Simulation summary

Formula, Space group, Case, Functional, Remark, Result
"Cl-capped silicon (100)-(2×1) surface, one Cl on each atom of the dimers", -, "reaction MoO2Cl2 → MoOCl* + O* + Cl* (in which further bonds part too, opening one of the surface's Si-Si bonds, with one of its O inserted into a bond of the surface), 1.18 nm² cell, gas at 10 Pa", transition-state theory on HSE06-D3(BJ)//r²SCAN+rVV10, "r2SCAN+rVV10 missed its lab check on sticking probabilities; a lower path may exist; a structure isn't fully relaxed; its electronic state is in doubt; other bonds change too; the product can fall back, so it assumes a further step that takes 1 s; the saddle may be that of another motion; with estimated vibrations", "log10 of the net turnover frequency in s⁻¹ at 150 °C, neglecting competing reactions -21.3; log10 of the net turnover frequency in s⁻¹ at 250 °C, neglecting competing reactions -19.9; log10 of the net turnover frequency in s⁻¹ at 350 °C, neglecting competing reactions -19.0; log10 of the net turnover frequency in s⁻¹ at 450 °C, neglecting competing reactions -18.3"
Nb adatom on Nb(110), -, -, r²SCAN+rVV10, functionals disagree on its spin, "nearest-neighbor Nb distance at the lowest-energy site 2.52 Å; vertical adatom height in the most favourable adsorption site, referenced to the clean surface's outermost atom 1.79 Å; Bader charge at the preferred adsorption site -0.10 e; abs(μ_spin) on the adatom (Hirshfeld, lowest site) 1.05 μB"
surface reaction CN(a) → C(a) + N(a) on the Ru(10-11) facet, -, -, rev-vdW-DF2, not checked against measurements, "reaction energy relative to isolated adsorbed species, without coadsorbate interactions -0.94 eV"
+2 charged peroxide defect (self-trapped holes) in melt-quenched amorphous InGaZnO4 (270 K/ps), -, "on atoms within a few Å of an O site at the top of the valence band, originally bonded to Ga at 1.86 Å, Zn at 1.93 Å, In at 2.09 Å", DFT-r2SCAN, "a learned potential made the glass; not checked against measurements, and a related check on crystals missed; one site in one model; the holes would rather be in the valence band", transition level (2+/0) below Ec 1.58 eV; transition level (2+/0) above Ev -0.07 eV
amorphous SiO2 network averaging 1/6 OH group per Si atom (model stoichiometry Si36O75H6), -, "reaction Si-OH + HCl → Si-Cl + H2O of one molecule with one Si-OH bond, at one 1.62 Å bond picked for a low product, with the attacked Si bonded to 4 O, and the leaving O to 1 H and 1 Si at an angle of 124° to the bond, before the molecule comes", r²SCAN+rVV10, the glass is a bond-switching model, partial charge of the attacked silicon from Bader analysis 3.26 e; Bader charge q(O) of the leaving atom -1.48 e
[VO(OH)(H2O)4]⁺(aq), -, "distorted octahedral, doublet", ωB97M-V/SMD//B3LYP-D4 with no outer waters, -, HOMO eigenvalue -9.969 eV; LUMO energy (may be a diffuse state) 0.413 eV; continuum solvation energy -404.9 kJ/mol; molecular dipole moment referenced to the center of mass 13.17 D
InN, -, "Ga dopant on an In site, neutral, averaged over directions", HSE06 (partly with r²SCAN force constants) + T-matrix and Boltzmann transport, the same calculation in r2SCAN missed its lab check, n_defect for a 10% reduction in κL at 300 K 1e+19 per cm³; n_defect for a 50% reduction in κL at 300 K 2.5e+20 per cm³
the reaction CH2OH* → CH2* + OH* on Al/Ni-terminated NiAl(110), -, -, RPBE//rev-vdW-DF2, -, "intrinsic activation energy of the surface step, from the adsorbed reactant 0.53 eV"
bare Cu(111), -, "reaction Si(nPr)Cl3 → SiC3H7Cl2* + Cl* (Si(nPr)Cl3 = trichloro(propyl)silane), 0.88 nm² cell", optB88-vdW//r²SCAN+rVV10, not checked against measurements, energy of the adsorbed products relative to the separated reactants -1.04 eV
isolated system of one neutral nickel atom and one neutral arsenic atom, -, "lowest electronic state found, spin-unrestricted", scalar-relativistic r²SCAN, -, ⟨S²⟩ at 0.25 Å 0.75; ⟨S²⟩ at 0.3 Å 0.75; ⟨S²⟩ at 0.35 Å 3.75; ⟨S²⟩ at 0.4 Å 3.75; ⟨S²⟩ at 0.45 Å 3.75; ⟨S²⟩ at 0.5 Å 3.75
CH3F adsorbed on Mo/N-terminated β-Mo2N(001), -, -, detailed balance with unit sticking on r²SCAN+rVV10//rev-vdW-DF2, the same calculation in rev-vdW-DF2 missed its lab check on binding energies, log10 k_des (s⁻¹) at 200 °C 9.1; log10 k_des (s⁻¹) at 300 °C 10.1; log10 k_des (s⁻¹) at 400 °C 10.7
GaN, -, "B dopant on a N site, in the growth that favours it most, with chemical potentials relative to the elements of -1.45 eV for B and -1.3 eV for N", r²SCAN with HSE06 band edges, an unsure finite-size correction; not checked against measurements, defect formation energy at the valence band maximum (q = +4) 0.71 eV
dissociation of adsorbed cyclo[C(CH2CH3)(SiI3)CHCHCHCH] into adsorbed EtCp and SiI3 on the Si-terminated IrSi(011) surface (lattice parameters b < a < c), -, -, harmonic transition-state theory on rev-vdW-DF2, this method missed its lab check on barriers, "log10 kf(200 °C) in s⁻¹ 3.3; log10 kf(300 °C) in s⁻¹ 5.3; log10 kf(400 °C) in s⁻¹ 6.7; log₁₀(k_−1/s⁻¹), reverse step, per site with θ = 1 for each reacting adsorbate, T = 300 °C -8.9; log10 of the reactive uptake coefficient per gas-surface collision at T = 300 °C 0.0"
single Ni adatom on monolayer h-BN, -, unreacted with the surface, DFT-PBEsol, the same calculation in r2SCAN+rVV10 missed its lab check, "adatom binding energy Eb, free-atom reference (positive = bound) 1.53 eV"
CdTe, F-43m, "antiphase boundary on (110), after sliding sideways from the ideal structure, under 2% tensile biaxial strain in the plane, repeated every 30 Å", HSE06 on r²SCAN geometries, not checked against measurements, calculated bandgap narrowing 0.588 eV; valence band maximum relative to that of the perfect crystal 0.507 eV; conduction band offset relative to the perfect crystal (positive upward) -0.081 eV; calculated energy gap Eg of the pristine crystal (no fault) 1.306 eV
OCH3-terminated α-cristobalite SiO2(101) (4.9 OCH3/nm²), -, "reaction OMe* + BuSH → SBu* + MeOH (BuSH = butanethiol), 1.63 nm² cell, gas at 10 Pa", transition-state theory on ωB97M-V//r²SCAN+rVV10, r2SCAN+rVV10 missed its lab check on sticking probabilities, "activation energy of the reaction from the adsorbed state, from the local Arrhenius slope at 250 °C 2.00 eV; log10 of the first-order rate constant for reaction of the adsorbed species, in s⁻¹, at 250 °C -8.1; log10 of the rate constant of the reverse reaction in s⁻¹ at 250 °C -2.9; log10 of the reactive sticking probability at 250 °C -21.0"
perovskite LaAlO3, -, "stress-free, space group Imma", r²SCAN+rVV10, not checked against measurements, shortest pseudocubic lattice constant 3.775 Å; middle pseudocubic lattice constant 3.784 Å; longest pseudocubic lattice constant 3.784 Å; volume per formula unit 54.04 Å³; maximum deviation of the atoms from their ideal crystallographic positions 0.18 Å
Ge(100)-(2×1)-H phase with all dimers doubly occupied as H–Ge–Ge–H, -, "band of the antisymmetric C-H stretch of CH3 bonded to Si (6 modes per cell) at the reacting site after the step Ge-H* + SiMe3(NMe2) → Ge-SiMe3* + HNMe2, 1.3 nm² cell", r²SCAN+rVV10, the product may have lower forms, harmonic wavenumber of the lowest mode in the band 3084 cm⁻¹; upper end of the band's harmonic frequency range 3107 cm⁻¹; ν̃_harm (E ⊥ surface) 3087 cm⁻¹; harmonic vibrational wavenumber for polarisation in the surface plane 3099 cm⁻¹
one Na atom on free-standing pristine monolayer 1T-ZrS2, -, -, r²SCAN+rVV10, this method missed its lab check, "depth of the deepest binding site below the free-atom energy (positive if bound) 2.62 eV; adsorption energy at the most stable site relative to bulk Na, negative if more stable than the bulk -1.49 eV"
isolated system of one neutral arsenic atom and one neutral bismuth atom, -, "lowest electronic state found, head-on collision, by centre-of-mass energy", scalar-relativistic Hartree-Fock, not checked against measurements, r_min at 300 eV 0.954 Å; r_min at 1000 eV 0.706 Å; r_min at 3000 eV 0.514 Å
interstitial O2 molecule in 4:2:3 amorphous In-Ga-Zn oxide (ratio In:Ga:Zn), -, "at a site beside a void where it rests at charge 0 as a triplet O2 molecule, with O bonded to no metal, and O bonded to In at 2.59 Å", HSE06 (relaxed in HSE06), "a learned potential made the glass; not checked against measurements, and a related check on crystals missed; one site in one model; includes a lasting rearrangement of the glass", effective U parameter (correlation energy) 0.47 eV
pristine (0001) face of the α polymorph of Al2O3, -, "ordered monolayer of the carboxylic acid C5H10O2 (R-COOH → RCOO* + H*, R = butyl, H* on a surface anion), 3.41 molecules per nm², 2 per cell", optB88-vdW on rev-vdW-DF2 geometries, "this kind of calculation missed its lab check; such changes were mostly too negative; a surface atom has sunk, which raises the work function, and another form may be as low", coating-induced vacuum level shift without band bending 0.53 eV
aqueous-phase scission of the silicon–oxygen bond in Si(OSiH3)2(OH)-OSiH3 (a molecular model for SiO2) by H3PO4, -, "3 further explicit waters, etchant at 1 mol/L, a second alternative to the lowest path found, associative path", LC-ωPBE-D3(BJ)/SMD//B3LYP-D4, this method missed its lab check, ΔG‡ at 25 °C (maximum rise in G from the reactants or any prior minimum) 86.8 kJ/mol
reaction HCl* → Cl* + H* on Al-terminated θ-CuAl2(001) precovered with 9.6 Cl per nm², -, 1.46 nm² cell, r²SCAN+rVV10//rev-vdW-DF2, the same calculation in rev-vdW-DF2 missed its lab check on clean surfaces' barriers; the surface itself rearranges; the layer has a lower arrangement that the search missed; may include a further rebuilding of the surface, "intrinsic activation energy of the surface step, from the adsorbed reactant 0.60 eV"